Simulation summary

VAu7 (Fm-3m)
functional: DFT (r2SCAN)
local magnetic moment on V: 2.70 μB

C$_{16}$H$_{17}$BrO$_{4}$ (P2$_{1}$)
functional: r²SCAN+rVV10
mean atoms-in-molecules (AIM) basin volume for C: 9.4 Å³
mean atoms-in-molecules (AIM) basin volume for H: 6.8 Å³
mean atoms-in-molecules (AIM) basin volume for O: 16.1 Å³
mean atoms-in-molecules (AIM) basin volume for Br: 33.7 Å³

La$_{2}$Ga$_{3}$Al$_{3}$ (P$\bar{6}$m2)
functional: DFT (r2SCAN)
real permittivity ε′ at 633 nm: -9.7
imaginary part of the dielectric function at 633 nm: 31

CoNbTe$_{5}$ (Cmcm)
functional: r²SCAN+rVV10
lightness in the CIE L*a*b* color space: 72
CIE 1976 a* coordinate: 1
CIELAB b*: 1
C*: 1